Simulation summary

MACE-MPA-0 (machine-learned potential) gives Tl2TeI6 (Fm-3m) (remark: without LO-TO splitting) a highest-frequency Γ mode without LO–TO splitting of 152 1/cm.